Simulation summary

| crystal | space group | system | theory | remark | result |
|---|---|---|---|---|---|
| rhombohedral TiZrN2 | R-3m | (10-10) surface plane, 4.5 Å film | DFT (PBE) | - | work function 3.45 eV |
| monoclinic InAl3P2AsSb | Pm | - | revTPSS | - | hole effective mass (harmonic mean over directions) 0.232 m₀; alloy formation enthalpy from the Pm parent compounds In4P2AsSb and Al4P2AsSb 11.15 meV/atom |
| Mg2SSe | P-4m2 | - | DFT (PBEsol) | - | lattice parameter a 4.099 Å; lattice parameter c 5.785 Å |
| monoclinic NbYO4 | P21 | - | DFT (PBEsol) | - | S-wave velocity of the polycrystalline material 3.696 km s⁻¹; Debye temperature from elastic wave velocities 538.4 K |
| δ′-Ti2N | I41/amd | (001) surface, 8.9 Å film | DFT-LDA | - | work function 3.77 eV |
| m-ZrO2 | - | (001) surface plane, 8.0 Å film | HSE06 hybrid DFT | doubtful: a label or description may not fit the structure that was computed | ionization potential (IP) 8.17 eV |
| rhombohedral GaIn2ScO6 | R3 | Sr incorporated on the Sc sublattice, 1 in 4 | DFT (PBE) | - | lattice parameter a 5.453 Å; lattice parameter c 14.47 Å; ⟨dNN⟩ (dopant site, 6-fold coordination) 2.446 Å; relative change in volume per atom 2.360 % |
| YPO4 | - | thin (100)-oriented layer, about 10 Å thick, with Se for the outermost O | DFT (PBEsol) | - | electron affinity χ 2.74 eV |